Simulation summary

| compound | system | method | remark | O 1s binding energy shift without final-state effects, relative to the O average in the defect-free film [eV] | O 1s binding energy shift in the initial-state approximation, relative to the same atom without the defect [eV] |
|---|---|---|---|---|---|
| amorphous indium gallium zinc oxide with an atomic ratio of In:Ga:Zn = 3:2:1 | O atom (bonded to 2 In and 1 Ga; 3.34 Å from the defect) at interstitial H (charge -1; as H on metal; nearest metals Zn at 1.7 Å, In at 2.0 Å, Ga at 3.0 Å, In at 3.3 Å and Zn at 3.4 Å) | r2SCAN meta-GGA | not checked against measurements; a learned potential made the glass; usually not the lowest form at this charge; includes a lasting rearrangement of the glass; without the cell's charged background, about 0.2 eV higher per unit of positive charge; with the core hole its sign may differ | 0.24 | 0.11 |
| amorphous indium gallium zinc oxide with an atomic ratio of In:Ga:Zn = 2:1:3 | O atom (bonded to 1 In and 2 Zn; 3.04 Å from the defect) at an O vacancy (charge +2; the missing O was bonded to 2 In and 2 Zn; nearest metals Zn at 2.1 Å, In at 2.3 Å, In at 2.3 Å, Zn at 2.4 Å and Zn at 3.5 Å) | r2SCAN meta-GGA | not checked against measurements; a learned potential made the glass; without the cell's charged background, about 0.2 eV higher per unit of positive charge; with the core hole its sign may differ | 0.23 | 0.32 |